compound & space group & functional & remark & result \\
\hline
Ba$_4$TiRu$_3$O$_{12}$ & R-3m & r²SCAN & has imaginary modes & most imaginary phonon frequency -82 cm^-1; ω$_{max}$ 749 cm^-1 \\
In(SeO4)F & C2/m & r²SCAN & has imaginary modes & most imaginary phonon frequency -88 cm^-1; ω$_{max}$ 988 cm^-1; frequency of the uppermost LO branch as q → 0 986 cm^-1 \\
hexagonal barium zirconium selenide & P6$_3$/mmc & r2SCAN+rVV10 & has imaginary modes & most imaginary phonon frequency -41 cm^-1 \\
Ag5(PO4)F2 & Amm2 & r²SCAN & has imaginary modes & most imaginary phonon frequency -15 cm^-1; ω$_{max}$ 1021 cm^-1; frequency of the uppermost LO branch as q → 0 1021 cm^-1 \\
PtOF$_2$ & Pca2$_1$ & r2SCAN+rVV10 & has imaginary modes & most imaginary phonon frequency -10 cm^-1; ω$_{max}$ 717 cm^-1; frequency of the uppermost LO branch as q → 0 717 cm^-1 \\
LaZn$_3$As$_3$ & P6$_3$/mmc & r²SCAN & has imaginary modes & most imaginary phonon frequency -27 cm^-1; ω$_{max}$ 257 cm^-1; frequency of the uppermost LO branch as q → 0 257 cm^-1 \\
zeolite SSZ-24 (SiO2) & P6/mcc & r²SCAN & has imaginary modes & most imaginary phonon frequency -66 cm^-1; ω$_{max}$ 1273 cm^-1; frequency of the uppermost LO branch as q → 0 1273 cm^-1 \\
NiInO$_3$ & Pnma & r2SCAN+U & has imaginary modes & most imaginary phonon frequency -309 cm^-1 \\
NiSn$_2$Te$_2$F$_2$ & P-4m2 & r²SCAN & has imaginary modes & most imaginary phonon frequency -84 cm^-1; ω$_{max}$ 220 cm^-1 \\
BiNb$_3$O$_9$ & P2$_1$/m & r²SCAN & has imaginary modes & most imaginary phonon frequency -220 cm^-1; ω$_{max}$ 936 cm^-1 \\
Ce$_2$NCl$_3$ & Ibam & r2SCAN+U & has imaginary modes & most imaginary phonon frequency -23 cm^-1; ω$_{max}$ 572 cm^-1 \\
MnGe$_4$Se$_5$ & I4 & r²SCAN & has imaginary modes & most imaginary phonon frequency -19 cm^-1; ω$_{max}$ 210 cm^-1; frequency of the uppermost LO branch as q → 0 210 cm^-1 \\
ZrTiO4 & P21/c & r²SCAN & has imaginary modes & most imaginary phonon frequency -168 cm^-1; ω$_{max}$ 795 cm^-1 \\
AgBi2CuO2S2 & P-4m2 & r²SCAN & has imaginary modes & most imaginary phonon frequency -96 cm^-1; ω$_{max}$ 514 cm^-1; frequency of the uppermost LO branch as q → 0 513 cm^-1 \\
Ca3TaO6 & C2/m & r²SCAN & has imaginary modes & most imaginary phonon frequency -226 cm^-1 \\
calcium hafnate & R-3c & r²SCAN & has imaginary modes & most imaginary phonon frequency -125 cm^-1; ω$_{max}$ 816 cm^-1 \\